DFT results

Calculations on W on Hf's site in HfO2 (Pca21) (charge 0, spin 1, about C1 symmetry, nucleus: Hf with 7 O at 2.04 to 2.25 Å, 3.51 Å from the atom with the most spin) with HSE06 (remark: hardly checked against measurements for such a metal; the electron may be partly the host's own; the isotropic part lacks core polarization) yield an isotropic ¹⁷⁷Hf hyperfine coupling a of 5.60 MHz and an axial ¹⁷⁷Hf hyperfine coupling b (A∥ = a + 2b) of 0.34 MHz.